Computed values

According to ωB97X-D3(BJ), the product complex of the gas-phase ligand exchange Hf(N(CH3)2)4 + SiH(CH3)3 → HfH(N(CH3)2)3 + Si(CH3)3(N(CH3)2) (singlet) has a d(Si–N) for the bond formed by the reaction of 1.80 angstrom and a MBO of the Si–N bond that forms in the reaction of 0.83.
According to ωB97X-D3(BJ), the product complex of the gas-phase ligand exchange Sc(N(CH3)2)3 + SiH2Cl2 → Sc(N(CH3)2)2Cl + SiH2ClN(CH3)2 (singlet) has a d(Si–N) for the bond formed by the reaction of 1.83 angstrom and a MBO of the Si–N bond that forms in the reaction of 0.80.
At the B3LYP-D4/C-PCM level, the first activated complex formed as HF breaks the Si–N bond of Si(OH)3–NH2 (a cluster mimicking silicon nitride) in aqueous medium (6 further explicit waters, etchant at 1 mol/L, associative path; at this point: Si-F forms) shows a Si–N(leaving group) distance of 1.843 angstrom, an abs(ν_imag) of 110 cm⁻¹, a Si-F distance (forming bond) of 2.481 angstrom and an angle between the incoming and leaving groups at the reaction center of 171 deg.
According to B3LYP-D4/C-PCM, the second intermediate in the aqueous cleavage of the Si-N bond of Si(OH)3-NH2 (a cluster model of silicon nitride) by HF2⁻ (no further explicit waters, etchant at 1 mol/L, associative path; at this point: adduct) has a Si–N(leaving group) distance of 1.975 angstrom, a silicon–fluorine distance in the new bond of 1.719 angstrom and a bond angle between the newly attached and departing groups of 176 deg.
At the ωB97X-D3(BJ) level, the gas-phase protolysis SiH(N(CH3)2)3 + HCl → SiHCl(N(CH3)2)2 + HN(CH3)2 shows a bond length r(Si–N) (reactant 1, reacting bond) of 1.72 angstrom, a Si-N Mayer BO (reacting bond, reactant 1) of 1.14, a q_Hirshfeld(Si) in the first reactant of 0.41 e, a d(H–Cl) of the reacting bond in the second reactant of 1.28 angstrom and a second-reactant Mayer bond order for the H–Cl bond that undergoes reaction of 0.99.
According to B3LYP-D4/C-PCM, the first intermediate in the aqueous cleavage of the Si-N bond of Si(OSiH3)3-NHSiH3 (a cluster model of silicon oxynitride) by HO2⁻ (keeping its O-O bond) (3 further explicit waters, etchant at 1 mol/L, associative path; at this point: adduct) has a Si–N(leaving group) distance of 1.727 angstrom.
At the B3LYP-D4/C-PCM level, the intermediate of the HF2⁻ anion breaking the Si-N linkage in the SiN_x cluster model Si(OH)3-NHSiH3 in aqueous solution (6 further explicit waters, etchant at 1 mol/L, associative path; at this point: adduct) shows a Si–N(leaving group) distance of 1.984 angstrom, a silicon–fluorine distance in the new bond of 1.709 angstrom and a bond angle between the newly attached and departing groups of 177 deg.